{"formula": "amorphous In-Ga-Zn oxide (In:Ga:Zn = 1:3:2)", "case": "O atom (bonded to 3 In and 1 Zn; 3.17 Å from the defect) at an O vacancy holding one H (charge +1; as H on metal; the missing O was bonded to 1 In and 2 Ga; nearest metals Ga at 1.9 Å, Ga at 1.9 Å, In at 2.7 Å, Zn at 3.4 Å and In at 3.5 Å)", "xc": "DFT-r2SCAN", "remark": "not checked against measurements; a learned potential made the glass; without the cell's charged background, about 0.2 eV higher per unit of positive charge; with the core hole its sign may differ", "initial-state O 1s binding energy relative to the average for oxygen in the defect-free film [eV]": 0.03, "ΔEB(O 1s, initial state) with respect to the same site in the defect-free cell [eV]": 0.14}